Computed values

With transition-state theory on optB88-vdW//r²SCAN+rVV10, we obtain for (cyclopentadienyl)tris(dimethylamido)hafnium adsorbed on amorphous SiO2 with 4.1 OH per nm² (1.45 nm² cell, gas at 10 Pa) (remark: not checked against measurements; one patch of a glass that a learned potential made; the slab has a lower form) a log10 of the fractional coverage of physisorbed or chemisorbed intact molecules in equilibrium with the gas at 250 °C, not counting reactions of -2.9.